Calculated properties

parallel bilayer of BN with its upper layer shifted 5/12 of the cell's long diagonal from Ab Ab stacking, under a vertical pressure of 4 GPa, sites lettered from the bottom, anions in capitals, Ab Bc is at 1/3 by r²SCAN+rVV10 (remark: not checked against measurements) => energy (enthalpy) relative to Ab Bc stacking 5.08 meV per unit cell, van der Waals gap (distance between facing atomic planes) 3.067 Å, out-of-plane potential difference (top minus bottom, in vacuum) 146.6 mV